Simulation summary

According to DD-RSH-CAM, Pd on Ge's site in zinc-blende GeSi in F-43m has a nearest-neighbour distance dNN of Pd (neighbour: Si), charge +1 of 2.36 angstrom and a Pd off-site displacement, q = +1 of 0.07 angstrom.